Calculated properties

EAM (force field) gives the (110) Zr3Ag5 surface (P4/mmm) (9.4-Å-thick slab) a γ_surf of 1.1 J m-2. DFT-PBEsol predicts that Mg4Zr5 (I4/mmm) has a DOS within ~0.2 eV of E_F of 1.030 states/eV per atom, a polycrystalline shear modulus in the Voigt-Reuss-Hill approximation of 32.16 GPa, a modulus of elasticity (Hill average) of 83.57 GPa, an elastic stiffness coefficient c11 of 138.5 GPa, an elastic stiffness coefficient c12 of 20.48 GPa and an elastic stiffness coefficient c13 of 53.87 GPa. DFT-PBEsol predicts that a neutral vacancy on the In sublattice (site 2 of 2) in InAl2As3 (P1) (24-site supercell, all Δμ = 0 relative to the elemental phases) has an E_f of 3.1 eV. DFT-PBEsol gives the (010) Sc2InN3 surface (C2/c) (4.8-Å-thick slab) a calculated band gap of 0.0 eV. DFT-r2SCAN predicts that a (001) film of Ir2RhAl8 (about 11 Å thick (on the ordered crystal's own axes), with Ti for the outermost Al) has a magnetic moment per atom of 0.2 μB per atom. PBEsol+D3(BJ) predicts that a thin film exposing the (11-20) face of LiSn3BiTe5 (thickness t ≈ 9 Å (ordered-cell indices), Pb substitution at the outermost Sn sites) has a CBM depth below vacuum of 3.8 eV. TM gives the (010) Al5P4As surface (Cm) (3.9-Å-thick slab) a CBM depth below vacuum of 3.7 eV. DFT-HSE06 predicts that neutral antisite Pd on the Ge sublattice in HfPdGe (P63mc) (36-site supercell, all Δμ = 0 relative to the elemental phases) (remark: doubtful: it includes the strain energy of another functional's geometry) has an E_f of 1.4 eV. r²SCAN+SOC predicts that Pd substituting for Cu (site 1 of 2) in Cu6InGa (P-6m2) (substitution level 1/36) (remark: doubtful: it includes the strain energy of another functional's geometry) has a substitution energy of -0.8 eV. optPBE-vdW gives the (001) surface of CoAl12 (Im-3) (11.1 Å film) a work function φ of 4.2 eV. DFT-PBEsol predicts that the (110) CdSiN2 surface (I-42d) (16.9-Å-thick slab) has a valence band maximum below the vacuum level of 5.7 eV. DFT-r2SCAN predicts that the (110) Sc4TiIr5 surface (P4/mmm) (8.7-Å-thick slab) has a γ_surf of 2.0 J m-2. DFT-r2SCAN gives Ti substituting for Zr in Zr2Zn3Al3 (Pmmm) (1 in 8) a substitution energy of 0.5 eV. PBEsol+SOC gives La2CoAlO6 (R-3) a hole effective mass m_h* harmonically averaged over directions of 3.402 mₑ. DFT-PBEsol gives a thin film exposing the (110) face of InMnI3 (thickness t ≈ 8 Å (ordered-cell indices), Cl substitution at the outermost I sites) a mean distance to the closest neighbouring atom of 2.606 Å, a vertical distance between the top and bottom atoms of 6.370 Å and a d_NN between a substituted site and the rest of the film of 2.224 Å. rVV10 gives Na4La2TcReN8 (C2) (remark: doubtful: it includes the strain energy of another functional's geometry) a formation enthalpy of -0.6 eV/atom.